Calculated properties

[SCAN0] Cd₃MgO₄ (space group Pmmm): calculated electronic band gap = 2.24 eV